First-principles data

La2Ag5Zn12 (space group R-3m) by r2SCAN → unscreened plasma energy of the conduction electrons 4.12 eV, minimum principal-axis bare plasma energy ħω_p,min 3.97 eV, energy of the lowest plasmon mode 11.19 eV, plasmonic figure of merit −ε′/ε″ at 633 nm 0.51, solar absorptance αs (opaque) 29 %, daylight transmission at 10 nm thickness 23 %